Simulation summary

HSEsol predicts that Tl7Sn3 (No. 12) has a DOS within ~0.2 eV of E_F of 0.375 states/eV per atom.
LAK predicts that Ta2W5 (No. 139) has a DOS within ~0.2 eV of E_F of 0.360 states/eV per atom.
SCAN gives LaPt5Al2 (No. 139) a DOS within ~0.2 eV of E_F of 0.269 states/eV per atom.
WC predicts that B20 NiSi (P213) has a DOS within ~0.2 eV of E_F of 0.336 states/eV per atom.
HSE06 gives Y4In3GaSe2 (No. 6) (+2.4% uniaxial strain parallel to [010]) a DOS within ~0.2 eV of E_F of 0.193 states/eV per atom, an E_strain of 4.358 meV atom⁻¹ and a σ (uniaxial, tension positive) of 2.408 GPa.
PBEsol gives In4BiSb3 (I4mm) (at 1.5 GPa) a DOS within ~0.2 eV of E_F of 0.300 states/eV per atom.
HISS+SOC gives TaZr2Te6 (No. 164) a DOS within ~0.2 eV of E_F of 0.332 states/eV per atom.
optB88-vdW predicts that Sc2S (No. 129) (+0.75% biaxial strain parallel to (100)) has a DOS within ~0.2 eV of E_F of 0.817 states/eV per atom.